First-principles data

Calculations on Y4PtGa3 (Imm2, No. 44) with DFT-LDA yield a density of states within about 0.2 eV of the Fermi level of 0.751 states/eV per atom.
Calculations on IrAgZnGa (F-43m) with r2SCAN meta-GGA yield a density of states within about 0.2 eV of the Fermi level of 0.364 states/eV per atom, a mean Fermi velocity of 8.555 10⁵ m/s, a shear modulus (Hill average) of 34.13 GPa, a Young's modulus (Hill average) of 95.89 GPa, an elastic constant C11 of 180.2 GPa and an elastic constant C12 of 162.2 GPa.
With HSE06 hybrid DFT, we obtain for Heusler FeCo2In (Fm-3m) a density of states within about 0.2 eV of the Fermi level of 0.475 states/eV per atom, a spin polarisation near the Fermi level of -53.10 %, a shear modulus (Hill average) of 68.81 GPa, a Young's modulus (Hill average) of 170.8 GPa, an elastic constant C11 of 171.0 GPa and an elastic constant C12 of 79.20 GPa.
With GGA-PBEsol, we obtain for FeNb2Ga2 (P4/mbm) a density of states within about 0.2 eV of the Fermi level of 0.602 states/eV per atom, a spin polarisation near the Fermi level of 14.83 % and a largest spin moment on one atom of 2.056 μB.
Calculations on V4CrCo3 (P4/mmm, No. 123) with GGA-PBEsol yield a density of states within about 0.2 eV of the Fermi level of 0.990 states/eV per atom, a spin polarisation near the Fermi level of 51.90 % and a largest spin moment on one atom of 1.202 μB.
Calculations on Pd7Si (Fm-3m, No. 225) with GGA-PBEsol yield a density of states within about 0.2 eV of the Fermi level of 1.261 states/eV per atom.
Calculations on Bi2AsTe (R-3m, No. 166) with TM (remark: doubtful) yield a density of states within about 0.2 eV of the Fermi level of 0.542 states/eV per atom and a mean Fermi velocity of 9.413 10⁵ m/s.
Calculations on Ag3In2 (P-3m1) with TM yield a density of states within about 0.2 eV of the Fermi level of 0.261 states/eV per atom.
With WC, we obtain for Ta2NbRu3 (P4/mmm) a density of states within about 0.2 eV of the Fermi level of 0.695 states/eV per atom.
Calculations on TaS2 (R-3m) with DFT-LDA yield a density of states within about 0.2 eV of the Fermi level of 0.535 states/eV per atom and a mean Fermi velocity of 4.984 10⁵ m/s.
With AM05, we obtain for SrPt3B (P4mm) a density of states within about 0.2 eV of the Fermi level of 0.355 states/eV per atom.
Calculations on YGaSnSi (P4/mmm, No. 123) ((110)-plane biaxial strain: +1%) with r²SCAN+D3(BJ)-ATM (remark: doubtful) yield a density of states within about 0.2 eV of the Fermi level of 0.367 states/eV per atom.
Calculations on Pt5Ag (P4/mmm, No. 123) ((100)-plane biaxial strain: -0.8%) with HSE06 hybrid DFT yield a density of states within about 0.2 eV of the Fermi level of 0.878 states/eV per atom, an energy relative to the unstrained cell of 2.093 meV/atom and a mean in-plane stress, positive in tension of -2.417 GPa.
Calculations on C40 TiSi2 (P6222) (+1.5% uniaxial strain along [1-100]) with HSEsol yield a density of states within about 0.2 eV of the Fermi level of 0.307 states/eV per atom, an energy relative to the unstrained cell of 3.223 meV/atom and a uniaxial stress, positive in tension of 5.003 GPa.
Calculations on RbCuCoTe2 (I-4m2, No. 119) (with the lattice vectors of RbCuMnTe2) with MS-PBEl yield a density of states within about 0.2 eV of the Fermi level of 0.305 states/eV per atom, a spin polarisation near the Fermi level of -9.76 % and a largest spin moment on one atom of 2.303 μB.
Calculations on Zn4NiAgGa2 (P4/mmm, No. 123) with r2SCAN meta-GGA yield a density of states within about 0.2 eV of the Fermi level of 0.330 states/eV per atom.
Calculations on Co3Ga2Sn2 (R-3m) with SOGGA yield a density of states within about 0.2 eV of the Fermi level of 0.415 states/eV per atom.
Calculations on Ta3Nb2C5 (Immm, No. 71) with r2SCAN meta-GGA yield a density of states within about 0.2 eV of the Fermi level of 0.319 states/eV per atom.
With MS-B86bl, we obtain for Ag8Cu (C2/m) a density of states within about 0.2 eV of the Fermi level of 0.242 states/eV per atom.
Calculations on B2 MnPd ((111)-plane biaxial strain: -2%) with HSE06 hybrid DFT (remark: not the ground state) yield a density of states within about 0.2 eV of the Fermi level of 0.435 states/eV per atom, a spin polarisation near the Fermi level of -36.98 %, a largest spin moment on one atom of 4.461 μB, an energy relative to the unstrained cell of 10.51 meV/atom and a mean in-plane stress, positive in tension of -5.162 GPa. As measured, unstrained MnPd (P4/mmm) has an ordered moment of 4.4 μB (for Mn, neutron diffraction).
With HSE06 hybrid DFT, we obtain for NbW5 (C2/m, No. 12) a density of states within about 0.2 eV of the Fermi level of 0.296 states/eV per atom.
Calculations on SnSbSe2 (P2_1/m, No. 11) ((001)-plane biaxial strain: -1.5%) with GGA-PBEsol yield a density of states within about 0.2 eV of the Fermi level of 0.225 states/eV per atom, an energy relative to the unstrained cell of 1.488 meV/atom and a mean in-plane stress, positive in tension of -0.275 GPa.
With MS1, we obtain for Ba2CuAs2 (Cmc21) a density of states within about 0.2 eV of the Fermi level of 0.594 states/eV per atom.
Calculations on Zr3O (R-3c, No. 167) ((11-20)-plane biaxial strain: +1%) with GGA-PBEsol yield a density of states within about 0.2 eV of the Fermi level of 0.452 states/eV per atom, an energy relative to the unstrained cell of 2.252 meV/atom and a mean in-plane stress, positive in tension of 2.034 GPa.
With WC, we obtain for LaGaAsBi (C2221) (on the lattice of LaGaSbBi) (remark: doubtful) a density of states within about 0.2 eV of the Fermi level of 0.099 states/eV per atom.
With GGA-PBEsol, we obtain for Co2NiAl5 (I4mm) (+2.4% uniaxial strain along [100]) a density of states within about 0.2 eV of the Fermi level of 0.472 states/eV per atom, an energy relative to the unstrained cell of 1.784 meV/atom and a uniaxial stress, positive in tension of 2.425 GPa.
With BLYP, we obtain for LiTiPb2O6 (R3, No. 146) (-1.5% strain applied along the [1-100] axis) a density of states within about 0.2 eV of the Fermi level of 0.295 states/eV per atom.
Calculations on Sc5Pt4Zn (P4/mmm, No. 123) with DFT-LDA yield a density of states within about 0.2 eV of the Fermi level of 0.638 states/eV per atom.
Calculations on P3Te2S2 (C2/m) with GGA-PBEsol yield a density of states within about 0.2 eV of the Fermi level of 0.368 states/eV per atom.
Calculations on Au2CuTiTe4 (I-42m) with optB88-vdW yield a density of states within about 0.2 eV of the Fermi level of 0.704 states/eV per atom.
With HSE06 hybrid DFT, we obtain for D019 Ti3Sn (P63/mmc) a density of states within about 0.2 eV of the Fermi level of 0.797 states/eV per atom.
Calculations on Co2NiGa3 (P4/mmm, No. 123) ((001)-plane biaxial strain: -1.5%) with GGA-PBEsol yield a density of states within about 0.2 eV of the Fermi level of 0.474 states/eV per atom, an energy relative to the unstrained cell of 1.290 meV/atom and a mean in-plane stress, positive in tension of -1.265 GPa.